Hf8CN5 (P1, no. 1), substitutional O on the N site (O_N) (site 4 of 5), 1/10 substitution
functional: r2SCAN meta-GGA
a-axis lattice constant: 4.538 Å
cell parameter along the b axis: 5.578 Å
c: 8.495 Å
avg. dopant–NN distance (6 neighbors): 2.325 Å
atomic volume change ΔΩ/Ω0: 0.058 %